According to r²SCAN+U, LiMn2(PO4)2·2H2O (P1) has a net magnetic moment μ of 0.00 Bohr magnetons per atom. According to r²SCAN+rVV10, Cs2MoI6 (Fm-3m) has a net magnetic moment μ of 0.22 Bohr magnetons per atom.